Calculated properties

Formula & Symmetry & Functional & Density [g/cm^3] & Average nearest-neighbor distance ⟨dNN⟩ [angstrom] & a [angstrom] & Cell parameter along the c axis [angstrom] & Average bond length from Se to its 6 closest atoms [angstrom] & Average bond length from S to its 6 closest atoms [angstrom] \\
\hline
La4PSe2S & I4/mmm & r2SCAN & 5.844 & 3.001 & 6.041 & 12.09 & 3.022 & 3.040 \\